{"formula": "Co4Ni", "sg": "Immm", "case": "(010) surface, 5.2 Å film", "xc": "DFT (r2SCAN)", "remark": "doubtful: it includes the strain energy of another functional's geometry", "surface energy σ [J m-2]": 2.5}
{"formula": "Fe₂Pd₅", "sg": "C2/c, #15", "case": "(001) surface, 7.0 Å film", "xc": "PET-OMat-S (machine-learned potential)", "surface energy σ [J m-2]": 1.7}
{"formula": "Fe₂PtPd", "sg": "P4/mmm, #123", "case": "(110) surface, 5.7 Å film", "xc": "HISS", "remark": "doubtful: it includes the strain energy of another functional's geometry", "surface energy σ [J m-2]": 1.6}
{"formula": "tellurium", "sg": "P2₁2₁2₁, #19", "case": "(010) surface, 4.2 Å film", "xc": "DFT (r2SCAN)", "surface energy σ [J m-2]": 0.1}
{"formula": "Ni₂AuAgSn₄", "sg": "C2/m, #12", "case": "(010) surface, 10.2 Å film", "xc": "DFT (PBEsol)", "surface energy σ [J m-2]": 1.1}
{"formula": "Co2NiAg", "sg": "I4/mmm", "case": "(100) surface, 7.1 Å film", "xc": "EAM (force field)", "surface energy σ [J m-2]": 1.5}
{"formula": "RbK₂I₃", "sg": "Immm, #71", "case": "(100) surface, 10.0 Å film", "xc": "PBEsol+D3(BJ)", "remark": "doubtful: it includes the strain energy of another functional's geometry", "surface energy σ [J m-2]": 0.3}
{"formula": "Pb₃CdS₂Se₂", "sg": "R-3m, #166", "case": "(11-20) surface, 6.2 Å film", "xc": "PET-MAD-S 1.6 (machine-learned potential)", "surface energy σ [J m-2]": 0.5}
{"formula": "lithium metatitanate", "sg": "C2/c, #15", "case": "(010) surface, 8.6 Å film", "xc": "DFT (PBEsol)", "surface energy σ [J m-2]": 2.1}
{"formula": "SrScCuTe₃", "sg": "P2₁/m, #11", "case": "(010) surface, 10.5 Å film", "xc": "DFT (LDA)", "remark": "doubtful: it includes the strain energy of another functional's geometry", "surface energy σ [J m-2]": 0.7}
{"formula": "K2HgCl4", "sg": "C2/m", "case": "(001) surface, 6.9 Å film", "xc": "DFT (r2SCAN)", "surface energy σ [J m-2]": 0.1}
{"formula": "MgCd2ZnS4", "sg": "R3m", "case": "(11-20) surface, 4.0 Å film", "xc": "GAM", "remark": "doubtful: it includes the strain energy of another functional's geometry", "surface energy σ [J m-2]": 0.3}
{"formula": "MnFe₂Ni₃", "sg": "C2/m, #12", "case": "(100) surface, 7.4 Å film", "xc": "SOGGA", "remark": "doubtful: it includes the strain energy of another functional's geometry", "surface energy σ [J m-2]": 2.7}
{"formula": "Nb5W2", "sg": "I4/mmm", "case": "(100) surface, 4.8 Å film", "xc": "DFT (r2SCAN)", "surface energy σ [J m-2]": 2.9}
{"formula": "TaIr5", "sg": "Cmmm", "case": "(100) surface, 7.7 Å film", "xc": "HSE12s", "remark": "doubtful: it includes the strain energy of another functional's geometry", "surface energy σ [J m-2]": 3.7}
{"formula": "Y2SiSe", "sg": "R-3m", "case": "(11-20) surface, 12.1 Å film", "xc": "SevenNet-0 (machine-learned potential)", "surface energy σ [J m-2]": 1.1}
{"formula": "ScAu₅", "sg": "P-62m, #189", "case": "(10-10) surface, 8.6 Å film", "xc": "PET-OMAD-S (machine-learned potential)", "surface energy σ [J m-2]": 1.2}
{"formula": "TaRuRhGe", "sg": "I-4m2, #119", "case": "(100) surface, 4.0 Å film", "xc": "HSE12s+SOC", "remark": "doubtful: it includes the strain energy of another functional's geometry", "surface energy σ [J m-2]": 2.5}
{"formula": "Ti₂Zn₅Si", "sg": "Pbam, #55", "case": "(100) surface, 8.2 Å film", "xc": "hybrid DFT (HSE06)", "remark": "doubtful: it includes the strain energy of another functional's geometry", "surface energy σ [J m-2]": 1.9}
{"formula": "HfZrSn", "sg": "Pnma, #62", "case": "(010) surface, 9.6 Å film", "xc": "DFT (r2SCAN)", "surface energy σ [J m-2]": 1.7}
{"formula": "Mg₂ZrTi", "sg": "P4mm, #99", "case": "(110) surface, 4.2 Å film", "xc": "PET-OMAD-S (machine-learned potential)", "surface energy σ [J m-2]": 1.2}
{"formula": "LaRhNiSnAs", "sg": "P4/nmm, #129", "case": "(100) surface, 8.6 Å film", "xc": "vdW-DF-cx", "remark": "doubtful: it includes the strain energy of another functional's geometry", "surface energy σ [J m-2]": 1.3}
{"formula": "aluminium antimonide", "sg": "P4₂/mnm, #136", "case": "(001) surface, 10.9 Å film", "xc": "MACE-MPA-0 (machine-learned potential)", "surface energy σ [J m-2]": 0.4}
{"formula": "cotunnite hafnium(IV) oxide", "sg": "Pnma, #62", "case": "(010) surface, 4.9 Å film", "xc": "DFT (PBEsol)", "surface energy σ [J m-2]": 1.1}
{"formula": "Ca₂WO₅", "sg": "C2, #5", "case": "(001) surface, 5.4 Å film", "xc": "BLYP", "remark": "doubtful: it includes the strain energy of another functional's geometry", "surface energy σ [J m-2]": 0.6}
{"formula": "MgSc₂O", "sg": "R3m, #160", "case": "(11-20) surface, 6.4 Å film", "xc": "DFT (LDA)", "remark": "doubtful: it includes the strain energy of another functional's geometry", "surface energy σ [J m-2]": 1.3}
{"formula": "Cd₅ZnSe₆", "sg": "P31m, #157", "case": "(10-10) surface, 12.8 Å film", "xc": "DFT (PBEsol)", "surface energy σ [J m-2]": 0.3}
{"formula": "YMnVSi₂", "sg": "I-4m2, #119", "case": "(100) surface, 3.8 Å film", "xc": "DFT (PBEsol)", "remark": "doubtful", "surface energy σ [J m-2]": 2.1}
{"formula": "V5Ru6Zn", "sg": "Cmmm", "case": "(010) surface, 12.6 Å film", "xc": "HISS", "remark": "doubtful: it includes the strain energy of another functional's geometry", "surface energy σ [J m-2]": 3.1}
{"formula": "Ru4PdSi5", "sg": "P4/mmm", "case": "(110) surface, 8.3 Å film", "xc": "HISS", "remark": "doubtful: it includes the strain energy of another functional's geometry", "surface energy σ [J m-2]": 1.6}
{"formula": "TaPd2Zn", "sg": "P4/mmm", "case": "(110) surface, 6.0 Å film", "xc": "PET-OMat-S (machine-learned potential)", "surface energy σ [J m-2]": 1.8}
{"formula": "Nb₂W₅", "sg": "R-3m, #166", "case": "(10-11) surface, 7.6 Å film", "xc": "DFT (r2SCAN)", "surface energy σ [J m-2]": 3.6}